Zr3Pd3PtAs4 in Cm | HISS (remark: doubtful: it includes the strain energy of another functional's geometry) | energy of mixing from Zr3Pt4As4 and Zr3Pd4As4 in the I-42m structure: -0.682 meV/atom
Zr3Pd2Pt2As4 in Fmm2 | AM05 (remark: doubtful: it includes the strain energy of another functional's geometry) | energy of mixing from Zr3Pt4As4 and Zr3Pd4As4 in the I-42m structure: -1.225 meV/atom